Simulation summary

Ta4Ir5Sb5 [I-4]
functional: DFT-r2SCAN
298 K rms displacement ⟨u_c²⟩^(1/2) of tantalum atoms: 0.056 angstrom
rms vibrational amplitude of tantalum in a direction perpendicular to c at 298 K: 0.057 angstrom
298 K rms displacement ⟨u_c²⟩^(1/2) of iridium atoms: 0.059 angstrom
rms vibrational amplitude of iridium in a direction perpendicular to c at 298 K: 0.059 angstrom
298 K rms displacement ⟨u_c²⟩^(1/2) of antimony atoms: 0.065 angstrom
rms vibrational amplitude of antimony in a direction perpendicular to c at 298 K: 0.064 angstrom

CsLuSe2 [R-3m]
functional: r2SCAN+rVV10
298 K rms displacement ⟨u_c²⟩^(1/2) of cesium atoms: 0.117 angstrom
rms vibrational amplitude of cesium in a direction perpendicular to c at 298 K: 0.136 angstrom
298 K rms displacement ⟨u_c²⟩^(1/2) of lutetium atoms: 0.095 angstrom
rms vibrational amplitude of lutetium in a direction perpendicular to c at 298 K: 0.089 angstrom
298 K rms displacement ⟨u_c²⟩^(1/2) of selenium atoms: 0.093 angstrom
rms vibrational amplitude of selenium in a direction perpendicular to c at 298 K: 0.094 angstrom